First-principles data

## Ag₂HgGeTe₄ (space group I4̄)
r²SCAN+rVV10 results
net magnetic moment: 0.00 μB per atom

## MoCd7As16 (space group I222)
r2SCAN meta-GGA results
net magnetic moment: 0.00 μB per atom

## Bi₂Ge₃Se₆ (space group C2/m)
r²SCAN+D4 results
net magnetic moment: 0.00 μB per atom

## Ag₇Ga₆Te₁₃ (space group C222₁)
r2SCAN meta-GGA results
net magnetic moment: 0.00 μB per atom

## SnIrO₄ (space group Cmmm)
r2SCAN meta-GGA results
net magnetic moment: 0.00 μB per atom

## Li2PdZn (space group F-43m)
r2SCAN meta-GGA results
net magnetic moment: 0.00 μB per atom

## MgIr₂S₄ (space group Fd3̄m)
r²SCAN+rVV10 results
net magnetic moment: 0.00 μB per atom

## KLiRa7Ni7C16 (space group Pm)
r2SCAN meta-GGA results
net magnetic moment: 0.00 μB per atom

## BiTa₆O₁₀(AsO₄)₅ (space group P4̄)
r²SCAN+rVV10 results
net magnetic moment: 0.00 μB per atom

## BeZnSi2As4 (space group I-4)
HSE06 hybrid DFT results
net magnetic moment: 0.00 μB per atom

## thallium(I) orthovanadate (space group P6₃)
r2SCAN meta-GGA results
net magnetic moment: 0.00 μB per atom

## Na₄Cr₅O₁₀ (space group C2/m)
r²SCAN+U results
remark: the magnetic order is undecided
net magnetic moment: 0.00 μB per atom